First-principles data

1. wurtzite AlN (P6<sub>3</sub>mc), cobalt incorporated on the aluminum sublattice (Co<sub>Al</sub>), charge 0, spin 2, about Cs symmetry, nucleus: N with 3 Al at 1.88 to 1.91 Å and 1 Co at 1.93 Å, 1.93 Å from the atom with the most spin, mean of 3 alike: hybrid DFT (HSE06) p-projected spin magnetization within the atom's PAW sphere 0.127 electrons
2. monoclinic HfO2 (P21/c), La on Hf's site next to Lu on Hf's site, charge -1, spin 1/2, about C1 symmetry, nucleus: O with 1 Hf at 2.07 Å, 1 O at 2.13 Å, 1 Lu at 2.14 Å and 1 La at 2.30 Å, with the most spin: hybrid DFT (HSE06) (remark: this charge is never the stable one) p-projected spin magnetization within the atom's PAW sphere 0.466 electrons
3. α-Al<sub>2</sub>O<sub>3</sub> (R-3c), carbon–gallium complex (C<sub>Al</sub>–Ga<sub>Al</sub>), charge +3, spin 1, about C1 symmetry, nucleus: O with 3 Al at 1.84 to 2.03 Å, 2.81 Å from the atom with the most spin: hybrid DFT (HSE06) p-projected spin magnetization within the atom's PAW sphere 0.591 electrons